Calculated properties

orthorhombic Hf2ZrTi2N5 (Imm2, orthorhombic)
functional: SevenNet-l3i5 (machine-learned potential)
bulk modulus B0: 259 GPa

rhombohedral FePtSi4 (R-3m, rhombohedral)
functional: PET-OMat-S (machine-learned potential)
bulk modulus B0: 153 GPa

tetragonal Y3InP2N2 (P4/mmm, tetragonal)
functional: SevenNet-0 (machine-learned potential)
bulk modulus B0: 107 GPa

monoclinic InAlO3 (Cc, monoclinic)
functional: GGA-PBE
bulk modulus B0: 87 GPa

rhombohedral Mg2Zn2Te3Se (R3m, rhombohedral)
functional: MACE-MPA-0 (machine-learned potential)
bulk modulus B0: 41 GPa

K4BrCl3 (Im-3m)
functional: GGA-PBEsol
bulk modulus B0: 21 GPa

orthorhombic Ti2CoAuGe2 (Pmn21, orthorhombic)
functional: MACE-MPA-0 (machine-learned potential)
bulk modulus B0: 160 GPa

trigonal Ba3Zr2TiO9 (P-3m1, trigonal)
functional: MACE-MPA-0+D3(BJ) (machine-learned potential)
bulk modulus B0: 158 GPa

tetragonal SrMgSe2 (P4/mmm, tetragonal)
functional: GGA-PBEsol
bulk modulus B0: 52 GPa

monoclinic BiSb3Te6 (Pm, monoclinic)
functional: MACE-MPA-0+D3(BJ) (machine-learned potential)
bulk modulus B0: 38 GPa
lab value: Bi0.5Sb1.5Te3 (alloy, R-3m): bulk modulus 43.7 GPa (initial sample before powdering, 4 mass% excess Te, ultrasonic)

Ga2AlInO6 (R3)
functional: MACE-MPA-0 (machine-learned potential)
bulk modulus B0: 186 GPa

orthorhombic CaCdS2O8 (Amm2, orthorhombic)
functional: SevenNet-l3i5 (machine-learned potential)
bulk modulus B0: 65 GPa